Calculated properties

methylated amorphous SiO2 (a model of SiOCH), with 2.8 Si-CH3 and 1.4 OH per nm², reaction MoOF4 → MoOF3* + F* (opening one of the surface's Si-O bonds), 1.45 nm² cell
functional: r²SCAN+rVV10
remark: one patch of a glass that a learned potential made; the slab may have a lower form
bond distance of the new Mo-O bond in the final state: 1.87 Å
bond distance of the new F-Si bond in the final state: 1.57 Å